- KIn3P2Te2 [P-4m2]: r2SCAN ΔE_f -0.54 eV atom⁻¹
- tetragonal CuMn4Nb5 [No. 123]: r2SCAN ΔE_f 0.05 eV atom⁻¹
- tetragonal Li8Pb [No. 139]: HSE06 (remark: doubtful: it includes the strain energy of another functional's geometry) ΔE_f -0.16 eV atom⁻¹
- trigonal C2Ga2HfV3 [No. 156]: RPA@r²SCAN ΔE_f -0.56 eV atom⁻¹
- tetragonal Ba2NRuZn [No. 123]: GAM ΔE_f 0.03 eV atom⁻¹
- cubic InNiSe8V4 [No. 216]: PBEsol ΔE_f -0.63 eV atom⁻¹
- monoclinic GeLi2Se3 [No. 8]: vdW-DF3-opt2 ΔE_f -0.67 eV atom⁻¹
- Sc5AsS4 [Immm]: r²SCAN+SOC ΔE_f -2.05 eV atom⁻¹
- tetragonal Fe2GaMn4Pb [No. 115]: SevenNet-l3i5 (machine-learned potential) (remark: not the ground state; doubtful: it relaxed to a cell whose proportions differ from the given one's by over 8%) ΔE_f 0.21 eV atom⁻¹
- SnZnS2 [P-3m1]: PBEsol ΔE_f -0.43 eV atom⁻¹
- CsAsF4 [C2]: HSE06 ΔE_f -2.50 eV atom⁻¹
- orthorhombic C6MoSi4Zr [No. 25]: PBEsol ΔE_f -0.01 eV atom⁻¹
- cubic PdPt3Si8 [No. 221]: PBEsol ΔE_f -0.45 eV atom⁻¹
- cubic FK3S [No. 221]: LDA ΔE_f -2.03 eV atom⁻¹
- Cd3Zn3SeTe5 [P2/m]: PBEsol ΔE_f -0.22 eV atom⁻¹
- tetragonal HgIn4Pd [No. 123]: vdW-DF3-opt2 ΔE_f -0.18 eV atom⁻¹